Computed values

Calculations on Li2NbBiO6 (R3) with HSE06@PBE (remark: doubtful) yield a calculated largest eigenvalue gap in the neighborhood of the Fermi level of 2.936 eV.